Calculated properties

Task: estimate the PET-OMat-S (machine-learned potential) result for Ag<sub>2</sub>Mn<sub>3</sub>Cu (#6) (remark: doubtful).
Answer: shear modulus (Hill average) 33.33 GPa, Young's modulus (Hill average) 88.69 GPa, Poisson's ratio (Hill average) 0.331, longitudinal speed of sound in a polycrystal 4.053 km/s, transverse speed of sound in a polycrystal 2.038 km/s and elastic Debye temperature 274.0 K